DFT results

According to ωB97X-D3(BJ), gaseous Sb(vinyl) (name: vinylantimony) has a zero-point vibrational energy (ZPVE) of 1.124 eV, a lowest harmonic vibrational frequency of 248 1/cm and a highest harmonic vibrational frequency of 3220 1/cm.

According to ωB97X-D3(BJ), gaseous BMe(OMe)2⁺ (doublet, cation of: dimethoxy(methyl)borane) has a zero-point vibrational energy (ZPVE) of 3.355 eV.

According to ωB97X-D3(BJ), gaseous Ti(NEtMe)4⁻ (doublet, anion of: tetrakis(ethylmethylamido)titanium) has a zero-point vibrational energy (ZPVE) of 11.926 eV.

According to ωB97X-D3(BJ), gaseous Co(CO)(NO)(N2)⁻ (doublet, anion of: carbonyl(dinitrogen)(nitrosyl)cobalt) has a zero-point vibrational energy (ZPVE) of 0.606 eV, a lowest harmonic vibrational frequency of 56 1/cm and a highest harmonic vibrational frequency of 2161 1/cm.

At the ωB97X-D3(BJ) level, gaseous Ru(MeCp)(dmpd)⁻ (doublet, rearranged, anion of: (2,4-dimethylpentadienyl)(methylcyclopentadienyl)ruthenium) (remark: the ion is at best metastable) shows a zero-point vibrational energy (ZPVE) of 7.341 eV.

At the ωB97X-D3(BJ) level, gaseous BH2(NHMe)⁺ (doublet, cation of: (methylamino)borane) shows a zero-point vibrational energy (ZPVE) of 1.989 eV.

At the ωB97X-D3(BJ) level, gaseous SnCpCl3 (name: trichloro(cyclopentadienyl)tin) shows a zero-point vibrational energy (ZPVE) of 2.390 eV.

According to ωB97X-D3(BJ), gaseous Co(acac)2 (name: bis(acetylacetonato)cobalt) has a zero-point vibrational energy (ZPVE) of 6.182 eV.

At the ωB97X-D3(BJ) level, gaseous BCl(OH)⁺ (singlet, cation of: chloro(hydroxo)boron) shows a zero-point vibrational energy (ZPVE) of 0.477 eV.

According to ωB97X-D3(BJ), gaseous Fe(OH)2 (name: dihydroxoiron) has a zero-point vibrational energy (ZPVE) of 0.665 eV, a lowest harmonic vibrational frequency of 135 1/cm and a highest harmonic vibrational frequency of 3969 1/cm.

According to ωB97X-D3(BJ), gaseous TeBr⁻ (singlet, anion of: tellurium monobromide) has a zero-point vibrational energy (ZPVE) of 0.015 eV and a harmonic vibrational frequency of 237 1/cm.

According to ωB97X-D3(BJ), gaseous CF2 (name: difluorocarbene) has a zero-point vibrational energy (ZPVE) of 0.191 eV.

According to ωB97X-D3(BJ), gaseous FeCpCl(CO)2⁺ (doublet, cation of: dicarbonylchloro(cyclopentadienyl)iron) has a zero-point vibrational energy (ZPVE) of 2.857 eV.

According to ωB97X-D3(BJ), gaseous LaH⁻ (doublet, anion of: lanthanum monohydride) has a zero-point vibrational energy (ZPVE) of 0.071 eV and a harmonic vibrational frequency of 1150 1/cm.

According to ωB97X-D3(BJ), gaseous AgI⁻ (doublet, anion of: silver monoiodide) has a zero-point vibrational energy (ZPVE) of 0.009 eV and a harmonic vibrational frequency of 147 1/cm.

At the ωB97X-D3(BJ) level, gaseous ScCl (name: scandium monochloride) (remark: a ground state's spin is unsure) shows a zero-point vibrational energy (ZPVE) of 0.026 eV and a harmonic vibrational frequency of 423 1/cm.

At the ωB97X-D3(BJ) level, gaseous CrO2H(OiPr)⁻ (doublet, anion of: hydrido(isopropoxo)dioxochromium) shows a zero-point vibrational energy (ZPVE) of 3.039 eV.

According to ωB97X-D3(BJ), gaseous BMe(NEtMe) (name: (ethylmethylamido)(methyl)boron) has a zero-point vibrational energy (ZPVE) of 4.123 eV.

At the ωB97X-D3(BJ) level, gaseous Ta(SiMe3)Cl4⁻ (doublet, anion of: tetrachloro(trimethylsilyl)tantalum) shows a zero-point vibrational energy (ZPVE) of 3.164 eV.

At the ωB97X-D3(BJ) level, gaseous ReS2 (name: rhenium disulfide) shows a zero-point vibrational energy (ZPVE) of 0.079 eV.

According to ωB97X-D3(BJ), gaseous CClBr2⁻ (singlet, anion of: dibromochloromethyl radical) has a zero-point vibrational energy (ZPVE) of 0.134 eV.

According to ωB97X-D3(BJ), gaseous SnMe2F (name: fluorodimethyltin) has a zero-point vibrational energy (ZPVE) of 2.000 eV.

According to ωB97X-D3(BJ), gaseous RuCpEt⁻ (doublet, anion of: (cyclopentadienyl)(ethyl)ruthenium) has a zero-point vibrational energy (ZPVE) of 3.943 eV.

According to ωB97X-D3(BJ), gaseous Rh(MeCp) (name: (methylcyclopentadienyl)rhodium) has a zero-point vibrational energy (ZPVE) of 3.027 eV.

According to ωB97X-D3(BJ), gaseous SnCl2(C2H4)⁻ (doublet, in loosely held pieces, anion of: dichloro(ethylene)tin) has a zero-point vibrational energy (ZPVE) of 1.459 eV.

At the ωB97X-D3(BJ) level, gaseous B(SiCl3)Cl2 (name: dichloro(trichlorosilyl)borane) shows a zero-point vibrational energy (ZPVE) of 0.353 eV, a lowest harmonic vibrational frequency of 2 1/cm and a highest harmonic vibrational frequency of 983 1/cm.

At the ωB97X-D3(BJ) level, gaseous Ir(MeCp)(C2H4)2 (name: bis(ethylene)(methylcyclopentadienyl)iridium) shows a zero-point vibrational energy (ZPVE) of 6.089 eV.

According to ωB97X-D3(BJ), gaseous Hf(NMe2)(OMe)⁻ (doublet, anion of: (dimethylamido)(methoxo)hafnium) (remark: more diffuse functions might bind the anion more) has a zero-point vibrational energy (ZPVE) of 3.291 eV.

According to ωB97X-D3(BJ), gaseous MoO2Cl2(AsH3)⁻ (doublet, in loosely held pieces, anion of: (arsine)dichlorodioxomolybdenum) has a zero-point vibrational energy (ZPVE) of 0.876 eV.

According to ωB97X-D3(BJ), gaseous SeF (name: selenium monofluoride) has a zero-point vibrational energy (ZPVE) of 0.044 eV and a harmonic vibrational frequency of 714 1/cm.

According to ωB97X-D3(BJ), gaseous GeCl3(SMe)⁻ (doublet, anion of: trichloro(methanethiolato)germane) has a zero-point vibrational energy (ZPVE) of 1.161 eV.

At the ωB97X-D3(BJ) level, gaseous AuF⁻ (doublet, anion of: gold monofluoride) shows a zero-point vibrational energy (ZPVE) of 0.023 eV and a harmonic vibrational frequency of 372 1/cm.